First-principles data

Calculations on a Zn atom (in C2H5Zn; bonded to C, and to O of the surface) of the adsorbed product of the step O-H* + ZnEt2 → O-ZnEt* + C2H6 on OH/H-terminated Si₀.₅Ge₀.₅(100) (OH on Si and H on Ge of each dimer, alternating sides along the row) (adsorption density 0.82 nm⁻²) with r2SCAN+rVV10 (remark: one random arrangement of the alloy; the product may have lower forms) yield a Zn–C bond length of 1.91 angstrom, a zinc–oxygen bond distance to the surface of 1.78 angstrom and a height z (z = 0 at the top heavy atom of the adsorbate-free surface) of 0.9 angstrom.